Simulation summary

Cu₅Pd₃Sn₃ (Cm)
functional: r²SCAN+rVV10
remark: doubtful: the cell and its end members may not have kept one structure
mixing enthalpy with respect to C2/m Pd₈Sn₃ and C2/m Cu₈Sn₃: -60.32 meV/atom

Al₂GeS (I4̄2d), (110) slab, 9.9 Å thick layer
functional: WC
valence band maximum below the vacuum level: 5.0 eV

Co₃Pt₂NiSi₃ (P3m1), (112̄0) slab, 7.6 Å thick layer
functional: r²SCAN
net magnetic moment μ: 0.2 Bohr magnetons per atom

Pt₃Ge₄ (C2/m)
functional: SG4
average DOS within approximately ±0.4 eV of the Fermi level: 0.324 states/eV per atom

Sc₂TeSe (P6̄m2), (112̄0) slab, 5.8 Å thick layer
functional: r²SCAN
calculated band-gap energy: 0.0 eV

Pd₃InSn₂ (Cmcm), (100) slab, 12.2 Å thick layer
functional: SOGGA
electron work function: 4.5 eV

Ni8InSn2 (Immm), neutral In-on-Sn antisite, 33-atom cell
functional: r²SCAN-L
average DOS within approximately ±0.4 eV of the Fermi level: 0.953 states/eV per atom

CsRbH₂ (P4/mmm), K substitutional on Cs (K_{Cs}), 1 of 8 replaced
functional: r²SCAN
unit cell dimension a: 3.680 angstrom
lattice constant c: 7.358 angstrom
average distance from the impurity site to the 8 nearest atoms: 3.132 angstrom
relative variation of the volume per atom: -1.908 %